First-principles data

3R-NbS2 in R3m; PBE+D3(BJ); volume: 18.5 Å³ per atom
Ni-Cu compound NiCu₂ in Immm; PBEsol; volume: 11.0 Å³ per atom